According to HSE06 + transition-state theory with a kT/h prefactor, V_O near the a-HfO2/a-Al2O3 interface (0.9 Å into the amorphous Al2O3 from interface 1, total charge 0, reaction: the O vacancy + H2 → 2 H on its cations) (remark: one path at one site in one model; the products have a lower arrangement; not checked against measurements) has a zero-point-corrected log10 of the reverse reaction rate in s⁻¹ at 125 °C of -2.3 and a zero-point-corrected log10 of the reverse reaction rate in s⁻¹ at 400 °C of 4.1.
According to HSE06 on r²SCAN+rVV10 geometries, Fe substituting for Al at the 180° domain wall on (21-30) in wurtzite AlN (an IDB* with a kink every 2½ cells, whose step moves those kinks, charge 0, one defect per 82 Å² of wall) (remark: not checked against measurements) has an energy barrier for the domain wall to step through the defect in the easier direction of 0.939 eV, an activation energy of the single wall step that crosses the defect, taken in the harder direction of 0.941 eV, a ΔE_barrier for the DW to pass the defect, overall, easier direction of 1.076 eV, a highest overall energy barrier for domain-wall motion past the defect in the harder direction of 1.090 eV and a domain-wall propagation barrier in the absence of the defect, at equal wall area of 1.011 eV.
According to r²SCAN+rVV10, tetrakis(dimethylamido)hafnium adsorbed on a full inhibitor layer of 2,2,6,6-tetramethyl-3,5-heptanedione (enol) (bound by Hthd → C11H19O2* + ½ H2; 1.9 per nm²) on clean (0001) surface of ruthenium (1.57 nm² cell) (remark: not checked against measurements) has an E_ads of the molecule (negative = bound) of -0.68 eV.
According to transition-state theory on CCSD(T)//PBE0-D3(BJ), the gas-phase reaction ZrBr4 + H2O → ZrBr3(OH) + HBr (remark: not checked against measurements; the barrier from the reactants' complex may be much higher) has a decadic logarithm of the rate per molecule (s⁻¹) at T = 200 °C with 100 Pa of the co-reactant of 0.6, a decadic logarithm of the rate per molecule (s⁻¹) at T = 300 °C with 100 Pa of the co-reactant of 1.2 and a decadic logarithm of the rate per molecule (s⁻¹) at T = 400 °C with 100 Pa of the co-reactant of 1.6.
At the HSE06 level, interstitial H in a-InGaZnO4 cooled at a rate of 3 K ps⁻¹ (mean over sites) (remark: a learned potential made the glass; not checked against measurements; leaves out levels buried in the valence band, so may be too shallow; some of its traps are shallow in r2SCAN, and may ionise in a larger cell) shows a filled Kohn-Sham defect level relative to the conduction band minimum (charge -1, as a hydroxyl beside two trapped electrons) of -0.88 eV.
According to transition-state theory on HSE06-D3(BJ)//r²SCAN+rVV10, the reaction O-H* + RuO4 → O-RuO3(OH)* at a full inhibitor layer of methanesulfonic acid (bound by MeSO3H + OH* → CH3SO3* + H2O; 3.4 per nm²), less one molecule per cell, on amorphous SiO2 surface bearing 4.1 OH groups per nm² (1.45 nm² cell, gas at 10 Pa) (remark: not checked against measurements; one patch of a glass that a learned potential made; the product can fall back, so it assumes a further step that takes 1 s; the slab has a lower form; with estimated vibrations) has a log₁₀ of the net reaction rate per surface site (s⁻¹) at 150 °C, side reactions ignored of -21.7, a log₁₀ of the net reaction rate per surface site (s⁻¹) at 250 °C, side reactions ignored of -19.9 and a log₁₀ of the net reaction rate per surface site (s⁻¹) at 350 °C, side reactions ignored of -18.6.
At the ωB97M-V//ωB97X-D3(BJ) level, gaseous V(OH)2 (name: dihydroxovanadium) (remark: not checked against measurements; spin-contaminated) shows a vertical electron affinity EA_v of 0.23 eV.
At the ωB97M-V//ωB97X-D3(BJ) level, the gas-phase ion-pair formation e⁻ + Ru(CO)4(PMe3) → Ru(CO)4⁻ + PMe3⁺ + e⁻ (remark: not checked against measurements) shows a thermochemical onset at 0 K of 7.97 eV.